First-principles data

gaseous NbPhF4, name: tetrafluoro(phenyl)niobium / ωB97X-D3(BJ) / max. bond angle F-Nb-F: 178 deg